First-principles data

Mo4 Ta1 [I4/mmm] / LDA / density of states N(E) averaged over approximately E_F ± 0.2 eV 0.445 states/eV per atom